Calculated properties

With G₀W₀@r2SCAN + r2SCAN+rVV10 relaxation energies, we obtain for a Pd-for-Mo substitution (Pd_Mo) in 2H-molybdenum diselenide (remark: less sure for a partly filled d or f shell; a doubtful quasiparticle; not converged with the cell's size; not checked against measurements) a transition level ε(+1/0) measured from the VBM of 0.22 eV. With r2SCAN, we obtain for an H atom (of a hydroxyl; nearest O at 0.971 and 2.02 Å; its O has Ga at 1.88 Å (which has 5 O), Ga at 1.88 Å (4 O)) at interstitial H (charge +1; as a hydroxyl; nearest metals Ga at 2.4 Å, Ga at 2.5 Å, Ga at 2.7 Å, Ga at 2.7 Å and In at 3.5 Å) in a-InGaO (In:Ga = 1:5) (remark: such values missed their lab check, which had only other elements; a learned potential made the glass; includes a lasting rearrangement of the glass) a ²H quadrupole coupling C_Q (eQV_zz/h) of 0.275 MHz and an asymmetry parameter of the nuclear quadrupole interaction of 0.08. With RPBE ΔSCF on r2SCAN+rVV10 geometries, we obtain for a C atom (in CO; bonded to O, and to 3 Ti of the surface) of the adsorbed product of the step CoCp(CO)2 → Co(C5H5)(CO)* + CO* on bare Ti(0001) surface (adsorbate coverage of 0.84 per nm²) (remark: not checked against measurements; the product may have lower forms) a C 1s CLS (ref. C bonded to O and Co in gaseous Co(C5H5)(CO)2, work function of the adsorbate-free surface added) of -4.60 eV. Calculations on a C atom (bonded to 2 C and 2 Co) of intact adsorbed dicobalt hexacarbonyl tert-butylacetylene on bare Ru(0001) surface (adsorbate coverage of 0.63 per nm²) with RPBE ΔSCF on r2SCAN+rVV10 geometries (remark: its lab check passed, but had no case like this; partly dissociated, with a bond stretched by over 18%) yield a binding energy of the C 1s photoemission line (zero at the Fermi level, calibrated using one measured line) of 283.33 eV.